CuAl2 (I4/mcm), Ge atom occupying a Cu lattice site | PBEsol on r2SCAN geometries (remark: not checked against measurements) | solution energy (against bulk Ge and bulk Cu): 1.01 eV
amorphous InGaZnO4 with 6.9 OH per nm², S atom (in SH; bonded to H, and to Zn of the surface; accepting 2 H bonds from O, donating an H bond to O) of reacted H2S (split into SH (on Zn) and H (on O)), coverage 0.86 per nm² | PBEsol ΔSCF on r2SCAN+rVV10 geometries (remark: its lab check passed, but had no case like this; one small patch, and a learned potential made the glass; the surface is metastable, as it has a lower form; other products may be lower) | core-level S 2p3/2 binding energy (from the vacuum level of the adsorbate-free surface, calibrated to one measured line): 166.59 eV